Task: estimate the r²SCAN ΔSCF result for the O atom (of those within 4 Å) whose 1s level changes most at an O vacancy holding two H (charge 0) in amorphous indium-gallium oxide (1:5 In:Ga) (remark: not checked against measurements; a learned potential made the glass; some sites include a lasting rearrangement of the glass).
Answer: mean O 1s core-level binding-energy shift over 8 sites (relative to the O mean in the defect-free film) -0.23 eV, O 1s core-level binding energy shift relative to the O average in the defect-free film (minimum over 8 sites) -0.68 eV, O 1s chemical shift with respect to the average O 1s binding energy in the defect-free film, highest of 8 sites 0.56 eV and 1σ of the O 1s CLS (N = 8 sites) 0.44 eV

Task: estimate the PBEsol on rescaled r²SCAN geometries result for nitrogen at an interstitial site (N_{i}) in titanium carbide (TiC) (Fm-3m) (preferred site, N from NH3 with H2 evolution) (remark: not checked against measurements; the lowest interstitial has a host atom off its site, which may take a high barrier to reach; in the undisturbed crystal it would dissolve less, bind to vacancies much more strongly and perhaps move faster).
Answer: heat of solution without zero-point correction 1.92 eV and zero-point-corrected dissolution energy (zero-point term from r²SCAN) 1.51 eV

Q: What does HSE06 give for an O atom (bonded to 3 Al at 1.79 to 1.83 Å; 3.2 Å from the defect's centre; 2.9 Å into the amorphous Al2O3 from the interface at the Ga face (0001) of Al0.25Ga0.75N) at a Ga dangling bond (backed by three N) with added F (charge 0; 0.2 Å into the Al0.25Ga0.75N from the interface at the Ga face (0001) of Al0.25Ga0.75N) in a stack of Al0.25Ga0.75N(0001)–Al2O3 interface structure (remark: one small model of the interface; the glass has partly ordered)?
A: The ground-state intrinsic atomic orbital charge q_IAO of O is -0.89 e.

Task: estimate the rev-vdW-DF2 result for a single H atom bound to the Ir(211) slab already carrying 2.2 C2H5C5H4 fragments per nm² (slab area 1.82 × 10⁻¹⁴ cm² per cell).
Answer: adsorbate net charge from Bader charge analysis -0.15 e, adsorption-induced work function change 0.03 eV and highest harmonic vibrational frequency of the adsorbate 2059 cm⁻¹

Q: What does DD-r²SCAN give for the vacancy–carbon complex (VO–CO) in α-aluminum oxide (total spin moment of 0 μB in the 0 charge state and 1 μB in the -1 charge state) (remark: a lower electronic state was found; such values missed their lab check)?
A: The ΔE_rel at q = 0, initial geometry q = -1 is 1.45 eV, the HR factor, q = 0, starting at the q = -1 geometry is 26, the effective phonon energy ħΩ in charge state 0, along the 0/-1 configuration coordinate is 48 meV, the ΔE_rel at q = -1, initial geometry q = 0 is 1.51 eV, the HR factor, q = -1, starting at the q = 0 geometry is 27 and the effective phonon energy ħΩ in charge state -1, along the 0/-1 configuration coordinate is 47 meV.

Q: What does r²SCAN on HSE06 geometries give for tungsten incorporated on the gallium sublattice (WGa) in IGZO (InGaZnO4) (P2/m) (spin-1/2 centre with charge +2 and pseudo-Cs symmetry, Ga/Zn row-ordered structure) (remark: sensitive to the k-mesh)?
A: The combined contribution of all gallium atoms to the net spin magnetisation is 0.03 electrons, the combined contribution of all indium atoms to the net spin magnetisation is 0.01 electrons, the combined contribution of all oxygen atoms to the net spin magnetisation is 0.26 electrons, the combined contribution of all tungsten atoms to the net spin magnetisation is 0.69 electrons and the combined contribution of all zinc atoms to the net spin magnetisation is 0.00 electrons.

Q: What does HSE06 on r²SCAN geometries give for an In atom (bonded to 6 O; 3.52 Å from the defect) at interstitial H (charge +1; as a hydroxyl; nearest metals In at 2.6 Å, Ga at 2.6 Å, In at 2.7 Å, In at 2.8 Å and In at 3.5 Å) in amorphous indium-gallium oxide (2:1 In:Ga) (remark: such values missed their lab check, which had only other elements; a learned potential made the glass)?
A: The nuclear quadrupole interaction constant C_Q(¹¹⁵In) is 324 MHz.

Q: What does transition-state theory with Eckart tunneling on PW6B95-D3(BJ)//ωB97X-D3(BJ) give for the protolytic cleavage of a ligand from VCl4 by (CH3)3CNH2 yielding V((CH3)3CNH)Cl3 and HCl in the gas phase (remark: the same calculation in ωB97M-V missed its lab check on rates)?
A: The log10 of the bimolecular rate constant in cm³/(molecule·s) at 100 °C (high-pressure limit) is -19.9, the log10 of the bimolecular rate constant in cm³/(molecule·s) at 200 °C (high-pressure limit) is -18.8, the log10 of the bimolecular rate constant in cm³/(molecule·s) at 300 °C (high-pressure limit) is -18.1 and the log10 of the bimolecular rate constant in cm³/(molecule·s) at 400 °C (high-pressure limit) is -17.6.

Q: What does harmonic transition-state theory on RPBE//rev-vdW-DF2 give for scission of a ring bond in cyclo[CCCHCHCH]*, yielding CCHCHCHC*, on Rh(100)?
A: The decadic logarithm of the forward rate coefficient in s⁻¹ at 200 °C is 7.2, the decadic logarithm of the forward rate coefficient in s⁻¹ at 300 °C is 8.5, the decadic logarithm of the forward rate coefficient in s⁻¹ at 400 °C is 9.3 and the log10(k_rev/s⁻¹) at 300 °C is 2.4.

Task: estimate the r2SCAN result for the hydrogen–hydrogen complex (H_{i}–H_{i}) in bixbyite scandia (charge 0, atom: Sc with 6 O at 2.10 to 2.18 Å and 2 H at 2.22 to 2.28 Å, 2.2 Å from the defect).
Answer: ground-state Bader charge of Sc 2.08 e and Δq_Bader(Sc) relative to the pristine bulk 0.00 e

Task: estimate the G0W0@ωB97X-D3(BJ)//ωB97X-D3(BJ) result for gaseous SiCpH2 (name: (cyclopentadienyl)dihydridosilicon) (remark: not checked against measurements).
Answer: E_B of occupied level 7 (numbered from the HOMO, degenerate levels grouped) 12.4 eV, E_B of occupied level 8 (numbered from the HOMO, degenerate levels grouped) 12.5 eV, E_B of occupied level 9 (numbered from the HOMO, degenerate levels grouped) 13.1 eV, E_B of occupied level 10 (numbered from the HOMO, degenerate levels grouped) 14.0 eV, E_B of occupied level 11 (numbered from the HOMO, degenerate levels grouped) 14.1 eV and E_B of occupied level 12 (numbered from the HOMO, degenerate levels grouped) 16.7 eV

Task: estimate the RPBE//rev-vdW-DF2 result for CH3OH(ads) → CH2OH(ads) + H(ads) on chd-precovered (1.9 nm⁻²) Ru(0001) (1.59 nm² cell, chd: 1,3-cyclohexadiene) (remark: the reactant is unbound in this method, so this means little).
Answer: activation energy (E_a) relative to the adsorbed reactant state 1.01 eV

Q: What does HISS give for Si on Hf's site near the interface of monoclinic HfO2(001) on amorphous SiO2 (m-HfO2, 1.3 Å from interface 1, 7×O coordination) (remark: one site in one model; the same calculation in HSE06 missed its lab check)?
A: The trap level E_t(0/-2) above E_V of monoclinic HfO2 is 5.86 eV.

Task: estimate the RPBE on r²SCAN geometries result for zirconium incorporated on the silicon sublattice (ZrSi) in niobium disilicide (NbSi2) (P6222) (remark: not checked against measurements).
Answer: heat of solution of zirconium (references: bulk Zr and bulk Si) 1.81 eV

Q: What does PBE0-D3(BJ)//ωB97X-D3(BJ) give for the gas-phase ligand exchange Rh(C2H4)2(acac) + AlCl3 → Rh(C2H4)2Cl + Al(acac)Cl2 (acac: acetylacetonate) (remark: not checked against measurements)?
A: The 298 K reaction enthalpy is -85.7 kJ mol⁻¹.

Q: What does BEEF-vdW on rev-vdW-DF2 geometries give for an ordered monolayer of the phosphonic acid C4H11O3P (R-PO(OH)2 → RPO3H* + H*, R = butyl, H* on a surface anion) on unmodified AlN (10-10) surface (4.32 × 10¹⁴ molecules/cm², 2 per cell) (remark: this kind of calculation missed its lab check; such changes were mostly too negative; protons moved, so the layer isn't quite the equation's product; the molecules pull a cation off the surface, and may etch it)?
A: The coating-induced work function change Δφ from the vacuum level shift under flat-band conditions is -0.59 eV.

Task: estimate the r²SCAN+rVV10 result for Al diffusion along the coherent interface of Cu(111) with two sheets of h-BN (1:1 surface unit cells, twist angle 0°, in-plane strain in BN of 0.7% and 0.7%) (remark: the same calculation in r2SCAN missed its lab check; an idealized interface).
Answer: relative energy of substitutional Al, referenced to the most stable Al state there 0.00 eV, energy of substitutional Al paired with an Cu-site vacancy, relative to the lowest-energy Al state there 1.01 eV and excess energy of interstitial or interstitialcy Al over the most favorable Al state there 1.23 eV

Task: estimate the r2SCAN result for an O atom (bonded to 3 Ga; 2.89 Å from the defect) at interstitial H (charge -1; as H on metal; nearest metals Ga at 1.5 Å, Ga at 2.6 Å, Ga at 2.6 Å, Ga at 2.7 Å and Ga at 3.4 Å) in amorphous Ga2O3 (remark: such values missed their lab check; a learned potential made the glass; usually not the lowest form at this charge).
Answer: ¹⁷O QCC (C_Q) 5.76 MHz and asymmetry parameter of the nuclear quadrupole interaction 0.44

Q: What does r²SCAN+rVV10 give for the reaction S-S + HCl → S-Cl + H-S of one molecule with one S-S bond in a-GeS2 (d(S–S) = 2.05 Å, site selected for a low-lying TS, attacked S (1 S + 1 Ge), leaving S (1 S + 1 Ge, at 100° to the bond)) (remark: barely checked against measurements; a learned potential made the glass; probably about 0.2 eV too low, to judge by coupled cluster on molecules; the highest of 2 saddles; the attacked bond doesn't fully break)?
A: The transition-state energy relative to the gas-phase molecule and pristine glass is 1.37 eV and the E_a (from the molecule's lowest state next to the bond) is 1.55 eV.

Q: What does r²SCAN on r²SCAN+rVV10 geometries give for a surface O atom (bonded to H and 2 Hf, and to W of the adsorbate; donating an H bond to O; 0.5 Å below the adsorbate-free surface's top heavy atom) beside the adsorbed product of the step W(CO)6 → W(CO)5* + CO on hydroxylated monoclinic HfO2 (-111) facet with 2.3 terminal OH and 2.3 μ-OH groups per nm² (adsorbed at an areal density of 0.76/nm²) (remark: the product may have lower forms)?
A: The ground-state Bader charge of O is -1.38 e and the Bader atomic charge q(O) in the core-hole final state, hole charge counted is -0.86 e.

Task: estimate the r²SCAN with a full core hole result for an O atom (neighbours Ga at 1.84 Å (which has 4 O), Ga at 1.87 Å (4 O), Ga at 1.88 Å (4 O); 2.55 Å from the defect) at an O vacancy (charge 0; the missing O was bonded to 3 Ga; nearest metals Ga at 1.4 Å, Ga at 1.7 Å, Ga at 2.4 Å, Ga at 3.5 Å and In at 3.6 Å) in amorphous 1:4:1 indium-gallium-zinc oxide (broadening = 1 eV, energy calibrated to expt. ZnO peak) (remark: not checked against measurements; a learned potential made the glass).
Answer: maximum cross section σ_max of the sole O K-edge absorption peak 1.25 Mb

Task: estimate the r²SCAN-D4//ωB97X-D3(BJ) result for the reaction of BH2Br with H2 to form BH3 and HBr in the gas phase (remark: the same calculation in ωB97M-V missed its lab check on activation energies; the saddle lies below the separated products).
Answer: ΔH‡(298 K) relative to separated reactants on the singlet surface 75.0 kJ mol⁻¹

Task: estimate the HSE06 result for near-interface H interstitial in Si4O5N2/Si(001) (1.3 Å deep in the Si from interface 1, bonds to 1 N at charge +1 vs. 1 Si at charge -1) (remark: one site in one model; a metastable level; its rebonding leaves an atom further out short of a bond; this method missed its lab check).
Answer: thermodynamic transition level ε(0/-1) relative to the Si valence band maximum 0.59 eV, energy from the 0/-1 defect level up to the conduction band minimum of silicon 0.54 eV, thermodynamic transition level ε(0/-1) relative to the valence band maximum of amorphous Si4O5N2 3.09 eV and E_c − E(0/-1), amorphous Si4O5N2 2.91 eV

Q: What does LAK on r²SCAN geometries give for a Ga atom (bonded to 5 O; 3.07 Å from the defect) at interstitial H (charge +1; as a hydroxyl; nearest metals Zn at 2.2 Å, Zn at 2.6 Å, Ga at 2.7 Å, Ga at 2.8 Å and In at 2.9 Å) in amorphous 1:2:1 indium-gallium-zinc oxide (remark: such values missed their lab check; a learned potential made the glass)?
A: The ⁷¹Ga quadrupole coupling constant (C_Q) is 17.8 MHz.

Task: estimate the HSE06 result for V_O with 2 N substituting for 2 adjacent O, near the amorphous HfO2/amorphous InGaZn4O7 interface (0.6 Å deep in a-InGaZn4O7, measured from interface 1) (remark: one site in one model; a nearby site is lower; a lower state of another sort isn't counted; includes a wider rearrangement of the stack; a lower structure may be missing; the defect moves or rebonds away from this site; an unsure charge correction; not checked against measurements).
Answer: passivation reaction energy (exothermic negative), chemical potentials from N2 and O2 molecules, Fermi level at midgap of amorphous InGaZn4O7 4.71 eV

Q: What does r²SCAN on r²SCAN+rVV10 geometries give for a C atom (in C10H28GeO2SbSi2; bonded to 3 H and C; one of 2 alike) of the adsorbed product of the step O-Ge(OEt)3* + Sb(SiMe3)3 → O-Ge(OEt)2(Sb(SiMe3)2)* + SiMe3(OEt) (earlier: Ge(OEt)4 binds at O-H and loses OEt as EtOH) on α-cristobalite SiO2(101) surface with 4.9 single silanol groups per nm² (adsorbed at an areal density of 0.61/nm²) (remark: the product may have lower forms; less sure, as electrons probably drifted into a level that the hole pulls down)?
A: The Bader atomic charge q(C) in the core-hole final state, hole charge counted is -1.11 e and the adsorbate's uptake of Bader electrons in response to core ionisation (overstates the charge transfer) is 0.06.

Task: estimate the harmonic transition-state theory on r²SCAN+rVV10//rev-vdW-DF2 result for the reaction Cu(CH3C(O)CHC(CH2)O)(acac)* → Cu(acac)* + CH3C(O)CHC(CH2)O* on Al/Cu-terminated η2-CuAl(001) (axes b < c < a) (acac: acetylacetonate) (remark: the same calculation in rev-vdW-DF2 missed its lab check on barriers).
Answer: decadic logarithm of the forward rate coefficient in s⁻¹ at 200 °C -1.7, decadic logarithm of the forward rate coefficient in s⁻¹ at 300 °C 1.0, decadic logarithm of the forward rate coefficient in s⁻¹ at 400 °C 2.8 and log10 of the reverse rate constant in s⁻¹ at 300 °C, per site at unit coverages -3.2

Task: estimate the rev-vdW-DF2 result for the reaction Hf(NH3)F2* → HfF2* + NH3* on Hf/N-terminated HfN(100).
Answer: Hf–N distance in the transition state, breaking bond 3.09 Å, magnitude of the TS imaginary frequency with the slab atoms held fixed 152 cm⁻¹, net adsorbate charge at the transition state from Bader analysis -0.29 e and ZPVE correction to the forward barrier height -0.04 eV

Task: estimate the r²SCAN+rVV10 result for a shorted capacitor of polar (Pca21) Hf0.5Zr0.5O2 (001) between Ti-ended TiN(111) electrodes (8 cation planes thick, ordered alloy, rock-salt TiN strained to fit the film, abrupt single-domain model, polarization counted from cubic fluorite, with Nb in place of the metal of the electrode's first plane at its top interface) (remark: not checked against measurements).
Answer: ΔΦ_Bn (mean of top and bottom interfaces, up minus down polarization) 0.72 eV, energy of the up-polarized state relative to the down-polarized state -0.42 J m-2 and V_TE at which both polarities are equally favorable in energy (first-order estimate) 0.38 V

Task: estimate the ωB97M-V/SMD//B3LYP-D4 result for the aqueous cleavage of the Si-H bond of Si(SiH3)3-H (a cluster model of silicon) by F⁻ (4 further explicit waters, etchant at 1 mol/L, associative path) (remark: this method missed its lab check).
Answer: electronic complexation energy (reactant complex minus separated reactants) -34.5 kJ mol⁻¹, electronic energy of the first transition state (Si-F bond formation) relative to the separated reactants -1.5 kJ mol⁻¹, electronic energy change on forming the intermediate adduct from the isolated reactants -4.5 kJ mol⁻¹, electronic energy of TS2 (Si–H bond cleavage and H transfer) relative to separated reactants 80.3 kJ mol⁻¹ and E_elec(PC) rel. to isolated reactants -38.8 kJ mol⁻¹

Q: What does rev-vdW-DF2 give for the reaction Si2H6* → 2 SiH3* on Si-terminated CoSi2(111) precovered with 1.3 iPr-amd per nm² (1.49 nm² cell, iPr-amd: N,N'-diisopropylacetamidinate)?
A: The r‡(Si–Si), breaking bond is 2.57 Å, the magnitude of the TS imaginary frequency with the slab atoms held fixed is 187 cm⁻¹, the net adsorbate charge at the transition state from Bader analysis is -0.18 e and the ZPVE correction to the forward barrier height is -0.03 eV.

Q: What does DD-PBE0 on HSE06 geometries give for bismuth incorporated on the yttrium sublattice (BiY) in cubic yttria (Ia-3) (charge +1, spin 1/2, on the Y site with 6 O at a mean 2.28 Å, about S6 symmetry, nucleus: Bi with 6 O at 2.25 to 2.26 Å, part of the defect and with the most spin) (remark: this charge is never the stable one)?
A: The spin density integrated over the atom's Voronoi cell is 0.184 electrons.